Compound & Symmetry & Case & Method & Sn isomer shift relative to CaSnO3 or SnO2 [mm/s] & tin quadrupole splitting Δ [mm/s] & Principal component of the electric field gradient at the tin site [×10²¹ V/m²] & tin electric field gradient (EFG) asymmetry parameter \\
\hline
SnY4GeC & #63 & Mössbauer hyperfine parameters of 119Sn & DFT-r2SCAN & 1.73 & 0.68 & -8.20 & 0.01 \\
C10H14Cl6N4Sn & P-1 & 119Sn Mössbauer spectrum & r2SCAN+rVV10 & 0.66 & -0.07 & 0.79 & 0.25 \\